Simulation summary

tetragonal Ga2Rh2Sr [P4/nmm], (100)-oriented surface, 8.7 Å film
functional: DFT-PBEsol
surface energy per unit area: 1.27 J/m²

La2WN4 [Fddd], (010) surface, 8.0 Å film
functional: HISS
remark: doubtful: it includes the strain energy of another functional's geometry
surface energy per unit area: 1.50 J/m²

monoclinic WTi4 [P2_1/m], (001)-oriented surface, 20.7 Å film
functional: r2SCAN+SOC
remark: doubtful: it includes the strain energy of another functional's geometry
surface energy per unit area: 2.07 J/m²

orthorhombic Ba4SbS2 [Cmcm], (010)-oriented surface, 14.6 Å film
functional: r2SCAN+D4
remark: doubtful: it includes the strain energy of another functional's geometry
surface energy per unit area: 0.51 J/m²

L10 PtV, (101)-oriented surface, 11.0 Å film
functional: DFT (LDA)
remark: doubtful: it includes the strain energy of another functional's geometry
surface energy per unit area: 2.81 J/m²

WSi2C3 [Imm2], (010) surface, 9.6 Å film
functional: r2SCAN+SOC
remark: doubtful: it includes the strain energy of another functional's geometry
surface energy per unit area: 1.46 J/m²

monoclinic Ni3TlO6 [C2/m], (010)-oriented surface, 12.7 Å film
functional: DFT (r2SCAN)
surface energy per unit area: 0.99 J/m²

Sc2RuIr [Fm-3m], (110) surface, 4.5 Å film
functional: r2SCAN+SOC
surface energy per unit area: 2.09 J/m²